Calculated properties

InBiO4 [No. 65], (0 1 0) slab, 10.6 Å film by hybrid DFT (HSE06) -> calculated band gap 1.33 eV
Nb3Si2 [No. 127], (1 0 0) slab, 10.1 Å film by optB88-vdW -> calculated band gap 0.00 eV
BaAu2Ga2 [I4/mmm], Ag substituting for Au, 1 in 10 by DFT (PBEsol) -> substitution energy E_sub 0.78 eV
SrAu4Sb [F-43m], neutral Au-on-Sb antisite, 24-atom cell, from the pure elements by optPBE-vdW -> ΔEf -0.15 eV
Ag2PO4 [Fddd], (001) surface, 5.9 Å film by HSEsol (remark: doubtful: it includes the strain energy of another functional's geometry) -> surface energy γ 0.65 J/m2
Ta4Mo3Ir [No. 47], neutral iridium vacancy (VIr), 32-atom cell, from the pure elements by MACE-MPA-0 (machine-learned potential) -> ΔEf 3.37 eV
Ca3Pd2Au [Cmmm] by TM -> density of states within about 0.4 eV of the Fermi energy 0.375 states/eV per atom
CuI3 [No. 2], neutral iodine vacancy (VI) (site 2 of 3), 32-atom cell, Cu-rich by MACE-MPA-0 (machine-learned potential) (remark: doubtful: it relaxed to a cell whose proportions differ from the given one's by over 8%) -> ΔEf -0.11 eV
infinite-layer LaNiO2, barium-on-lanthanum substitution (BaLa), 1 in 8 by optB86b-vdW+SOC (remark: doubtful) -> total magnetic moment per cell 1.854 μ_B, maximum local spin moment 0.218 μ_B
Y2HfO5 [No. 63], (0 0 1) slab, 5.4 Å film by DFT (r2SCAN) -> calculated smallest valence-to-conduction band gap at the same k-point 3.263 eV
In3GaAl3N7 [No. 160] by hybrid DFT (HSE06) -> calculated widest DOS gap near the Fermi level EF 1.673 eV, calculated gap between the highest occupied and lowest unoccupied levels 1.673 eV
MgRuFeP2 [No. 119], platinum-on-ruthenium substitution (PtRu), 1 in 5 by hybrid DFT (HSE06) (remark: doubtful: it includes the strain energy of another functional's geometry) -> substitution energy E_sub 0.29 eV
TiNbMo6 [No. 38], neutral titanium-on-molybdenum antisite defect (TiMo) (site 1 of 4), 32-atom cell by DFT (r2SCAN) -> average outward relaxation of the first-neighbor shell around the defect 0.020 Å, largest displacement magnitude among host-lattice atoms 0.028 Å
Sc3Ir2Sn [No. 123] by DFT (r2SCAN) -> cell length a 3.134 Å, c 11.49 Å
Bi2InFeO6 [No. 146], neutral bismuth vacancy (VBi) (site 1 of 2), 30-atom cell by WC -> calculated gap between the highest occupied and lowest unoccupied levels 0.000 eV
Cu2MnSiS4 [No. 121] by DFT (PBEsol) -> me* 1.65 m_e
ilmenite-type MgGeO3 [No. 148], platinum-on-magnesium substitution (PtMg), 1 in 8 by DFT (LDA) -> total magnetic moment per cell 1.999 μ_B, maximum local spin moment 1.262 μ_B
Ni5Ge [No. 65], (1 0 0) slab, 3.5 Å film by hybrid DFT (HSE06) -> calculated band gap 0.00 eV
MgZr4Cu [No. 123], gold-on-magnesium substitution (AuMg), 1 in 4 by BLYP -> density of states within about 0.4 eV of the Fermi energy 0.901 states/eV per atom
α-Rb2Te [No. 62], (1 1 0) slab, 9.4 Å film by hybrid DFT (HSE06) -> calculated band gap 2.22 eV; vs lab value: bulk Rb2Te (phase not stated): band gap 3.3 eV
Ti2RhNiSb2 [No. 160], (11-20) slab, 8.4 Å film by hybrid DFT (HSE06) (remark: doubtful) -> electron affinity χ 4.02 eV
Hf4ZrS8Te2 [P3m1] by DFT (r2SCAN) -> density of states within about 0.4 eV of the Fermi energy 0.207 states/eV per atom
CaRh2Si2 [No. 139], (1 0 0) slab, 6.1 Å film by DFT (PBEsol) -> work function 4.29 eV
TaV2SnS8 [No. 10] by PBEsol+DMFT -> largest lasting magnetic moment of any d shell in the paramagnetic regime 1.636 μ_B, maximum instantaneous local moment of a d shell 2.240 μ_B
Hf2Ge [No. 140] by hybrid DFT (HSE06) -> density of states within about 0.2 eV of the Fermi energy 0.301 states/eV per atom
Ni2CuAl2 [No. 156] by EAM (force field) (remark: without LO-TO splitting) -> maximum zone-center phonon frequency (no LO-TO splitting) 338 cm-1
NiAu2Zn [No. 123], neutral nitrogen interstitial (N_i), 32-atom cell by DFT (r2SCAN) -> largest displacement magnitude among host-lattice atoms 0.501 Å
MgZrPd2 [No. 63] by EAM (force field) (remark: doubtful: it relaxed to a cell whose proportions differ from the given one's by over 8%) -> cell volume per atom 19.1 Å³/atom
Sr2Ru3O8 [No. 12], neutral strontium vacancy (VSr), 26-atom cell, from the pure elements by r2SCAN+rVV10 (remark: doubtful: it includes the strain energy of another functional's geometry) -> ΔEf 7.26 eV
Ga2Sc3InN6 [No. 1] by DFT (PBEsol) (remark: doubtful: it relaxed to a cell whose proportions differ from the given one's by over 8%) -> harmonic average of the effective mass of holes over crystal directions 3.249 m_e, ΔE_mix vs. Imm2 GaIn2N3 and Imm2 GaSc2N3 -1.609 meV atom⁻¹
KLi6IrO6 [No. 166], neutral oxygen self-interstitial (O_i), 28-atom cell, from the pure elements by DFT (r2SCAN) -> ΔEf 0.84 eV
WP2 [No. 36] by optB88-vdW -> density of states within about 0.4 eV of the Fermi energy 0.188 states/eV per atom